According to HSE, B on Si's site next to S on C's site in 4H-SiC in P63mc (4H polytype, charge 0, spin 1/2, on the hexagonal site of C and the hexagonal site of Si, about Cs symmetry, nucleus: Si with 4 C at 1.88 to 1.89 Å, 5.65 Å from the atom with the most spin) (remark: the cell is far too small for this state; sensitive to the k-mesh; rough, as it's sensitive to the k-mesh; the isotropic part lacks core polarization) has a ²⁹Si principal hyperfine coupling constant (smallest in magnitude) of -27.3 MHz, a ²⁹Si A-tensor principal component of second-largest magnitude of -27.3 MHz and a ²⁹Si A-tensor eigenvalue of greatest magnitude of -29.7 MHz. At the HSE level, the $\mathrm{B_{Si}}$-$\mathrm{Se_{Si}}$ complex in diamond cubic silicon in Fd-3m, No. 227 (charge 0, spin 1/2, about Cs symmetry, nucleus: Si with 4 Si at 2.36 Å, 5.85 Å from the atom with the most spin, mean of 4 alike) (remark: probably depends on the cell's size; the isotropic part lacks core polarization) shows a ²⁹Si principal hyperfine coupling constant (smallest in magnitude) of -14.5 MHz, a ²⁹Si A-tensor principal component of second-largest magnitude of -14.6 MHz and a ²⁹Si A-tensor eigenvalue of greatest magnitude of -15.7 MHz.